First-principles data

PBE gives Cu₇Co₃Sb₃ (P6₃, hexagonal) a volume of 14 Å³ per atom.